Calculated properties

CrSBr (space group Pmmn), spins alternating (110) planes by DFT-r2SCAN (remark: doubtful: it includes the strain energy of another functional's geometry) => ΔE vs. ferromagnetic start 76.03 meV per Cr atom
cadmium chromium sulfide thiospinel, spin polarisation off by LDA+U (remark: doubtful: it includes the strain energy of another functional's geometry) => ΔE vs. ferromagnetic start 2298 meV per Cr atom
CrTaO4 (space group Pmn21), spins alternating (001) planes by vdW-DF-C09 (remark: doubtful: it includes the strain energy of another functional's geometry) => ΔE vs. ferromagnetic start -12.99 meV per Cr atom